2H-tungsten diselenide, complex formed by W-site Re and interstitial H (Re(W)–H(i)), 2H polytype, at the measured lattice, charge 0, C2v symmetry; DFT-PBEsol; average distance between the defect H atom and 2 neighboring W atoms 1.834 Å